Calculated properties

When the (11-20) surface of Mg4Ag3Sn (R-3m) (4.7 Å film) is calculated with r2SCAN meta-GGA, the density of states within about 0.2 eV of the Fermi energy is 0.321 states/eV per atom.

When tin on the aluminum site in Ta₄NiAl (No. 124) (1 out of 4) is calculated with r2SCAN-L (remark: doubtful: it includes the strain energy of another functional's geometry), the substitution energy is 1.1 eV.

When PdZn₃ (No. 139) is calculated with optB88-vdW, the density of states within about 0.2 eV of the Fermi energy is 0.219 states/eV per atom and the mean magnitude of the group velocity on the Fermi surface is 10.66 10⁵ m/s.

When oxygen on the carbon site (next to 4 Si) in Ge₇Si₇C₂ (No. 1) (1 out of 4) is calculated with HSE06 hybrid DFT, the computed largest gap near E_F is 0.233 eV and the computed energy separation between the highest filled and lowest empty states is 0.233 eV.

When Li4Sr4As3P (Pm) is calculated with GW (G0W0 from HSE06), the computed energy gap is 2.1 eV.

When Zr₃Nb₂MoN₆ (No. 187) is calculated with r2SCAN meta-GGA, the heat of formation is -1.4 eV/atom.

When Y₃PtZn₃Si₂ (No. 189) is calculated with PET-OMAD-S (machine-learned potential), the heat of formation is -0.8 eV/atom.

When scandium on the hafnium site (6-fold site) in Hf₅IrGa₂ (No. 69) (1 out of 20) is calculated with r2SCAN+SOC, the density of states within about 0.4 eV of the Fermi energy is 0.941 states/eV per atom.

When copper on the palladium site in CaPdAl₆ (No. 123) (1 out of 4) is calculated with HSE06 hybrid DFT (remark: doubtful: it includes the strain energy of another functional's geometry), the substitution energy is 1.9 eV.

When substitutional beryllium in Cu (1.85% Be substitution) is calculated with PBEsol+D3(BJ), the density of states within about 0.4 eV of the Fermi energy is 0.291 states/eV per atom.

We ran DFT (PBEsol) on the (010) AgAlS₂ surface (No. 33) (7.9 Å thick layer) and found that its surface energy is 0.5 J m⁻².

When Mg₄ZnHg₃F₈ (No. 166) is calculated with PET-MAD-S 1.6 (machine-learned potential), the C11 is 86.45 GPa, the C12 is 22.69 GPa, the C13 is 6.30 GPa, the C33 is 13.47 GPa, the C44 is -1.02 GPa and the highest Gamma-point phonon wavenumber of the calculated cell is 511.9 1/cm.

We ran r2SCAN+D3(BJ) on a sheet of CuO2 (R-3m) (4 layers) and found that its average nearest-neighbor distance is 1.916 Å, its thickness excluding van der Waals radii is 13.87 Å and its average interlayer spacing is 4.003 Å.

When Hf₄InN (No. 10) is calculated with vdW-DF-cx (remark: doubtful: the average over energy may be far from the value at the Fermi level itself, and can even change the other way), the density of states within about 0.4 eV of the Fermi energy is 0.619 states/eV per atom.

We ran HSE06 hybrid DFT on the (100) ThAsS surface (No. 129) (6.0 Å thick layer) and found that its computed energy gap is 0.0 eV.

We ran r2SCAN meta-GGA on a (10-10) film of Sr2Cu3Al6 (about 13 Å thick (on the ordered crystal's own axes), with Ag for the outermost Cu) and found that its E_vac − E_F is 3.2 eV.

We ran r2SCAN meta-GGA on lead on the gallium site in Heusler Co₂MnGa (1 out of 8) and found that its density of states within about 0.4 eV of the Fermi energy is 0.787 states/eV per atom, its spin polarization around the Fermi energy is 0.77 % and its largest atomic spin magnetic moment is 3.175 Bohr magnetons.

When a (110) thin film of CaMgY₂ (ca. 8 Å thick, in the ordered crystal's own setting, outermost Ca sites occupied by Na) is calculated with DFT (PBEsol), the density of states within about 0.2 eV of the Fermi energy is 1.378 states/eV per atom.

We ran r2SCAN meta-GGA on gallium on the gold site in Au₃Cu₂Zn₃ (No. 189) (1 out of 9) and found that its lattice constant a is 7.059 Å, its c-axis lattice parameter is 2.822 Å, its doped-site bond distance d_avg, averaged over the 12 nearest neighbours is 2.720 Å and its relative variation of the volume per atom is -0.802 %.

We ran DFT (PBEsol) on Y₃GaS₆ (No. 36) and found that its mean atomic volume is 22 Å³/atom.

When Na2LiIrCl6 (R3) is calculated with HSE06 hybrid DFT, the computed largest gap near E_F is 3.897 eV and the computed energy separation between the highest filled and lowest empty states is 3.897 eV.

We ran rVV10 on a 2D sheet of TaW₂S₃Se₃ (No. 8) (2L) and found that its cleaving energy is 0.5 J m⁻².

When a sheet of Ge3S2I2 (C2/m) (2 layers) is calculated with HSE06 hybrid DFT, the computed smallest valence-to-conduction band gap at the same k-point is 1.552 eV.

We ran DFT (PBEsol) on Zr₄FeCo₃ (No. 139) (remark: doubtful: it relaxed to a cell whose proportions differ from the given one's by over 8%) and found that its computed energy gap is 0.0 eV.

We ran r2SCAN+D3(BJ)-ATM+SOC on lithium on the zinc site in Nb₄ZnSnC₂ (No. 187) (1 out of 4) and found that its density of states within about 0.4 eV of the Fermi energy is 0.495 states/eV per atom.

We ran r2SCAN+SOC on arsenic on the silicon site in Sc₂SiS (No. 63) (1 out of 8) (remark: doubtful: it includes the strain energy of another functional's geometry) and found that its substitution energy is -0.4 eV.

We ran HSE06 hybrid DFT on the (010) Ba₃SiI₂ surface (No. 70) (3.5 Å thick layer) and found that its surface energy is 0.3 J m⁻².

When zinc on the cadmium site (site 4 of 7) in Cd₇S₆Se (No. 1) (1 out of 14) is calculated with PET-OMAD-S (machine-learned potential), the substitution energy is -0.3 eV.

When the (010) WNiAl surface (No. 65) (14.7 Å thick layer) is calculated with SOGGA, the E_vac − E_F is 4.4 eV.

When indium on the zinc site (next to 2 Se and 2 Te) in Zn₄SSe₂Te (No. 38) (1 out of 16) is calculated with HSE06 hybrid DFT (remark: doubtful: it includes the strain energy of another functional's geometry), the substitution energy is 1.9 eV.

We ran PBEsol+U+SOC on MnCdAl₄O₈ (No. 216) and found that its magnetic moment is 0.4 μB per atom.

We ran r2SCAN meta-GGA on a neutral ruthenium vacancy defect in Ta₃WRu₂ (No. 123) (calculated in a cell of 24 atoms) and found that its density of states within about 0.4 eV of the Fermi energy is 0.575 states/eV per atom.